compound	space group	case	functional	remark	result
AlMe2Cl on Cl-terminated Ge(100)-(2×1) with one Cl per dimer atom	-	adsorbed as the whole molecule, 0.78 per square nanometre	HSE06-D3//r2SCAN+rVV10	not checked against measurements; counts from the monomer, though the vapour can be largely dimers; at best metastable, as a reacted form is lower in r2SCAN+rVV10	adsorption energy (negative if bound) -0.69 eV
4H-SiC(0001), with one OH on each top Si atom	-	reaction O-H* + Hf(NMe2)4 → O-Hf(NMe2)3* + HNMe2 (first ligand exchange), slab model with a 0.98 nm² lateral cell	r2SCAN+rVV10	this method missed its lab check on barriers; a barrierless path may exist; a lower path may exist; on the hexagonally stacked one of this polytype's two terraces	activation barrier (from the adsorbed state) 0.15 eV; transition-state energy (relative to the separated reactants) -0.74 eV
clean (111) surface of copper	-	reaction HexSH → C6H13S* + H* (by S-H scission; HexSH = hexanethiol), 0.88 nm² of surface per supercell	RPBE//r2SCAN+rVV10	r2SCAN+rVV10 missed its lab check on barriers	transition-state energy (relative to the separated reactants) 0.90 eV
amorphous oxide with a metal composition of In:Ga:Zn = 3:1:2	-	In atom (neighbours O at 2.05, 2.08, 2.20 and 2.29 Å; nearest metal In at 3.23 Å; 1.92 Å from the defect) with the most spin in its sphere at an O vacancy (charge +1; the missing O was bonded to 2 In and 1 Ga; nearest metals In at 1.9 Å, In at 2.1 Å, Ga at 2.3 Å, In at 3.3 Å and In at 3.7 Å)	LAK on r2SCAN geometries	not checked against measurements; a learned potential made the glass; it may ionize in a larger cell; the isotropic part lacks core polarization; this form is never the stable one in HSE06	isotropic ¹¹⁵In hyperfine coupling 1599 MHz; principal ¹¹⁵In hyperfine value (smallest in size) 1528 MHz; principal ¹¹⁵In hyperfine value (middle in size) 1532 MHz; principal ¹¹⁵In hyperfine value (largest in size) 1738 MHz
clean (110) surface of molybdenum	-	tricarbonyl(trimethylenemethane)ruthenium adsorbed on a full inhibitor layer of butylphosphonic acid (bound by BuPO3H2 → PC4H10O3* + ½ H2; 5.9 per nm²), less one molecule per cell,, 10 Pa gas pressure, 1.54 nm² cell	transition-state theory on r2SCAN+rVV10	not checked against measurements; the reference layer relaxed to a lower form; with estimated vibrations	log10 of the equilibrium fractional coverage by the intact molecule, ignoring reactions (250 °C) -10.6
gas-phase reaction Ag(dmp) → Ag + dmp	-	dmp: 3-dimethylaminopropyl	a collision-limit estimate on ωB97M(2)//PBE0-D3(BJ)	not checked against measurements	log10 of an upper bound on the high-pressure rate constant in s⁻¹ (200 °C) -2.8; log10 of an upper bound on the high-pressure rate constant in s⁻¹ (300 °C) 0.7; log10 of an upper bound on the high-pressure rate constant in s⁻¹ (400 °C) 3.2
wurtzite ZnO	P63mc	N on O's site next to interstitial Zn, charge +2, spin 1/2, about C1 symmetry, nucleus: Zn with 3 O at 1.85 to 2.20 Å, 1 N at 1.97 Å and 2 Zn at 2.48 to 2.67 Å, 1.97 Å from the atom with the most spin	PBEsol on HSE06 geometries	the isotropic part lacks core polarization	isotropic ⁶⁷Zn hyperfine coupling a -14.4 MHz; axial ⁶⁷Zn hyperfine coupling b (A∥ = a + 2b) -1.73 MHz
gas-phase reaction MoCl5(thf) → MoCl5 + THF	-	thf: tetrahydrofuran	CCSD(T)//PBE0-D3(BJ)	-	bond dissociation enthalpy at 298 K 85.6 kJ/mol
amorphous In-Zn oxide (In:Zn = 1:3)	-	O atom (bonded to 3 In and 1 Zn; 3.04 Å from the defect) at an O vacancy holding one H (charge +1; as H on metal; the missing O was bonded to 1 In and 3 Zn; nearest metals Zn at 1.9 Å, Zn at 2.0 Å, In at 2.3 Å, Zn at 2.4 Å and Zn at 3.1 Å)	LAK on r2SCAN geometries	such values missed their lab check; a learned potential made the glass	quadrupole coupling C_Q of ¹⁷O -2.02 MHz
silicon (Si)	Fd$\bar{3}$m, #227	Si recoil, struck atom bonded to 4 Si, 144 atoms per cell, 0 K, momentum transfer along [1 -0.62 0.12], 43° off the direction to a bonded atom, Si lying 3.7 Å downrange at a lateral offset of 1.0 Å	r2SCAN molecular dynamics	not checked against measurements; may be too low, as the damage wasn't relaxed	threshold displacement energy (for any lasting damage) 16.4 eV; threshold displacement energy (for a Frenkel pair, not necessarily of the struck atom) 16.4 eV
pair of neutral P and Ni atoms in vacuum	-	vs. E$_{cm}$, classical scattering on the repulsive part of V(r), lowest state found	scalar-relativistic PBE0	not checked against measurements	momentum-transfer cross section (at 100 eV) 2.81 Å²; momentum-transfer cross section (at 300 eV) 1.74 Å²; momentum-transfer cross section (at 1000 eV) 0.893 Å²; momentum-transfer cross section (at 3000 eV) 0.417 Å²
the reaction Ru(tmm)(CO)3* → Ru(CH2C(CH)CH2)(CO)3* + H* on Ru(0001) precovered with 3.1 tmm per nm²	-	1.59 nm² cell, tmm: trimethylenemethane	RPBE//rev-vdW-DF2	-	energy of the transition state relative to the gas-phase reactant 3.89 eV
nickel monosilicide (NiSi)	Pnma, #62	free-standing [001] nanowire (d = 0.57 nm), periodic Ni$_6$Si$_6$ cell of 12 atoms, current parallel to the wire, at 300 K	RPBE on rescaled r2SCAN geometries	not checked against measurements; partly reconstructed from the ideal cut; functionals differ widely on its moments; its moments gain little, and may vanish with more k-points	ballistic conductance 1.46 G₀; ballistic conductance per cross-sectional area 0.429 ×10¹⁵ S/m²; ratio to the bulk's ballistic conductance per area 0.876; ratio to the bulk's conductivity (at the same constant relaxation time) 0.274; share of the ballistic conductance in the majority spin channel 58 %
m-hafnia	-	Mo interstitial (Mo$_\text{i}$), charge +3, spin 1/2, about C1 symmetry, nucleus: Mo with 7 O at 2.03 to 2.29 Å and 1 Hf at 2.50 Å, part of the defect and with the most spin	r2SCAN on HSE06 geometries	-	net spin on the atom (in its Voronoi cell) 0.682 electrons
ZrO$_2$ in the tetragonal P42/nmc phase	-	in-plane lattice fixed to the polar phase's (111) plane at +2% biaxial strain, most stable orientation of this phase	DFT-PBEsol	not checked against measurements	calculated band gap 3.99 eV
pair of neutral Co and Sn atoms in vacuum	-	lowest electronic state found, unrestricted calculation	scalar-relativistic r2SCAN	-	expectation value of S² (1.3 Å apart) 0.97; expectation value of S² (1.4 Å apart) 0.77; expectation value of S² (1.5 Å apart) 0.76; expectation value of S² (1.6 Å apart) 0.88; expectation value of S² (1.8 Å apart) 1.07; expectation value of S² (2 Å apart) 1.39
a-InGaZnO$_4$	-	O atom (of a hydroxyl; neighbours Ga at 1.94 Å (which has 5 O), Zn at 2.25 Å (5 O), In at 2.39 Å (5 O); H at 0.969 Å; 0.97 Å from the defect) at an O vacancy holding two H (charge +2; as one H on metal and a hydroxyl; the missing O was bonded to 3 In and 1 Zn; nearest metals In at 2.0 Å, In at 2.3 Å, In at 2.4 Å, Zn at 2.4 Å and Zn at 3.0 Å)	LAK on r2SCAN geometries	such values missed their lab check; a learned potential made the glass	quadrupole coupling C_Q of ¹⁷O -6.74 MHz; field-gradient asymmetry η 0.75
one W atom on free-standing graphene with a N-substituted C monovacancy (3 N atoms replacing the rim atoms)	-	-	rev-vdW-DF2 on r2SCAN+rVV10 geometries	not checked against measurements; leaving the opening costs more; a lower state that displaces an atom of the sheet isn't counted	barrier to pass through the sheet from its deepest site 3.04 eV
wurtzite gallium nitride	-	N–B complex (N$_\text{i}$–B$_\text{Ga}$), charge 0, spin 1/2, about Cs symmetry, nucleus: Ga with 5 N at 1.98 to 2.17 Å, 2.17 Å from the atom with the most spin	r2SCAN on HSE06 geometries	-	quadrupole coupling eQVzz/h of ⁶⁹Ga 7.88 MHz; net spin on the atom (in its Voronoi cell) -0.002 electrons
gaseous Al(C5Me5)Me	-	name: methyl(pentamethylcyclopentadienyl)aluminium	ωB97M-V without VV10//ωB97X-D3(BJ)	-	dipole moment 1.86 D
bond cleavage in gaseous SnOI⁻ yielding SnO⁻ and a neutral I atom	-	-	ωB97M-V//ωB97X-D3(BJ)	not checked against measurements	dissociation energy at 0 K 3.40 eV
tungsten mononitride (WN)	Pm$\bar{3}$m, #221	H interstitial (H$_\text{i}$), at 1 bar H$_2$, assuming no compound formation	PBEsol on rescaled r2SCAN geometries	not checked against measurements; beyond the dilute limit, so only a formal value	log10 of the solubility in H atoms per host atom (100 °C) -1.6
the reaction HBr* + O* → OH* + Br* on Si-terminated Mo5Si3(110)	-	-	harmonic transition-state theory on RPBE//rev-vdW-DF2	-	log10 of the forward rate constant in s⁻¹ (200 °C, per site at unit coverages) 11.2; log10 of the forward rate constant in s⁻¹ (300 °C, per site at unit coverages) 11.4; log10 of the forward rate constant in s⁻¹ (400 °C, per site at unit coverages) 11.5; log10 of the backward rate constant in s⁻¹ (300 °C, per site at unit coverages) 2.7
low quartz (silica)	-	Mg–B complex (Mg$_\text{Si}$–B$_\text{Si}$), charge 0, C1 symmetry, local vibrational mode: the highest of 4	DFT-r2SCAN	its lab check passed, but had no case like this	isotope shift of the harmonic wavenumber (¹⁰B in place of ¹¹B at the defect's B) 39.3 cm-1
β-Si3N4(0001) with 6.0 OH and 6.0 NH per nm²	-	etch step (*N)SiF3 + HF(g) → *NH + SiF4(g) (HF breaking the last Si-N back bond; once the site has reacted with 2 HF), 1.50 nm² cell	HSE06-D3(BJ)//r2SCAN+rVV10 with a ωB97M-V cluster correction	r2SCAN+rVV10 missed its lab check on barriers; a higher saddle may lie on the way; the reference surface relaxed to a lower form; the surface is metastable, as it has a lower form	activation barrier (from the adsorbed state) 1.07 eV; transition-state energy (relative to the separated reactants) 0.46 eV; reverse barrier (from the adsorbed products) 1.43 eV
aqueous hydrolysis of the silicon–nitrogen bond by H2O in silicon nitride modeled as the Si(OH)$_3$-NHSiH$_3$ cluster	-	associative pathway in pure water, 3 extra explicit H2O	PBE0-D3(BJ)/SMD//B3LYP-D4	this method missed its lab check; ωB97M-V's Si-N barriers are far below those from measured etch rates	Gibbs energy barrier at 25 °C (largest rise from the reactants or any minimum reached first) 83.7 kJ/mol; log10 of the Eyring rate per bond in s⁻¹ (25 °C, in pure water) -1.9
cobalt disilicide (CoSi$_2$)	-	(375) surface, CaF2 type, unreconstructed, vicinal of (111), intact Si-Co-Si terrace layer, 2nd lowest-energy edge (PBEsol, midpoint μ), min. CN = 5 at Si, stoichiometric	DFT-PBEsol	not checked against measurements	surface energy 2.12 J/m2
a shorted capacitor of polar (Pca21) ZrO2 (111) between Cu(111) electrodes	-	6 cation planes thick, fcc Cu strained to fit the film, abrupt single-domain model, polarization counted from cubic fluorite, planes counted from the interface that the polarization points away from	r2SCAN+rVV10	not checked against measurements; the electrode is strained by up to 5.3%	mean cation Bader charge in cation plane 1 2.63 e; mean cation Bader charge in cation plane 2 2.69 e; mean cation Bader charge in cation plane 3 2.69 e; mean cation Bader charge in cation plane 4 2.69 e; mean cation Bader charge in cation plane 5 2.69 e; mean cation Bader charge in cation plane 6 2.57 e
reactant complex of the gas-phase reaction MoO2Br2 + cyclo[NHSiH2NHSiH2] → MoO(cyclo[NSiH2NHSiH2])(OH)Br2	-	singlet; second reactant: a molecular model of a silazane ring of two Si; surface modeled: silicon nitride	r2SCAN-D4//ωB97X-D3(BJ)	not checked against measurements; a structure keeps a stray imaginary mode	enthalpy at 298 K relative to the separated reactants -48.4 kJ/mol
amorphous ternary oxide containing indium and zinc in a mole ratio of 1 to 1	-	Zn atom (bonded to 4 O at 1.91 to 1.99 Å), defect-free, melt-quenched sample 4	r2SCAN with semicore states	such values missed their lab check; a learned potential made the glass; the sign means little, as η is near 1	quadrupole coupling C_Q of ⁶⁷Zn 10.4 MHz
SrRu$_2$Ge$_2$	I4/mmm, #139	cell and coordinates from the r²SCAN meta-GGA	HSE06 + Boltzmann transport with a constant mean free path	the same calculation in r2SCAN missed its lab check; the mean Hall coefficient's sign depends on the scattering that is assumed	apparent carrier density from the size of the mean Hall coefficient at 295 K 2.70 ×10²² cm⁻³; Hall mobility at 295 K per nm of mean free path 0.700 cm²/(V s)
germanium-doped wurtzite Al$_{0.67}$Sc$_{0.33}$N (6.25% of the cation sites) with 2.08% compensating cation vacancies	-	relaxed lattice parameters and positions (zero stress), one Al$_{28}$Sc$_{16}$Ge$_3$N$_{48}$ SQS, no configurational averaging	DFT-HSE06	the same calculation in r2SCAN+rVV10 missed its lab check	optical permittivity perpendicular to c 4.81; optical permittivity along c 4.99